First-principles data

Q: What does r²SCAN give for O_N-O_N in cubic boron nitride (F-43m, #216) (q = 0) (remark: such values missed their lab check, which had only other elements)?
A: The initial-state shift in B 1s core-electron binding energy (ΔCEBE) from its perfect-crystal value, for a single atom 1.7 Å from the defect center is -1.02 eV, the initial-state contribution to the B 1s XPS binding-energy shift from the pristine crystal, averaged over 2 atoms 1.8 Å from the defect centre is 0.71 eV, the initial-state contribution to the B 1s XPS binding-energy shift from the pristine crystal, averaged over 2 atoms 2.1 Å from the defect centre is 0.54 eV, the initial-state shift in B 1s core-electron binding energy (ΔCEBE) from its perfect-crystal value, for a single atom 2.6 Å from the defect center is 0.65 eV and the initial-state shift in B 1s core-electron binding energy (ΔCEBE) from its perfect-crystal value, for a single atom 3.1 Å from the defect center is -1.57 eV.

Task: estimate the r²SCAN result for the H_i defect in cubic boron monoarsenide (F-43m, #216) (q = -1) (remark: such values missed their lab check, which had only other elements).
Answer: initial-state shift in B 1s core-electron binding energy (ΔCEBE) from its perfect-crystal value, for a single atom 1.2 Å from the defect center -1.42 eV, initial-state contribution to the B 1s XPS binding-energy shift from the pristine crystal, averaged over 3 atoms 2.2 Å from the defect centre -0.43 eV, initial-state contribution to the B 1s XPS binding-energy shift from the pristine crystal, averaged over 5 atoms 3.9 Å from the defect centre -0.32 eV and initial-state contribution to the B 1s XPS binding-energy shift from the pristine crystal, averaged over 3 atoms 5.1 Å from the defect centre -0.56 eV